First-principles data

* YAlN2 (space group P3m1): GGA-PBEsol (remark: without LO-TO splitting) top zone-centre optical mode 705 cm-1
* HfAu2In (space group Fm-3m): PET-OMAD-S (machine-learned potential) (remark: without LO-TO splitting) top zone-centre optical mode 131 cm-1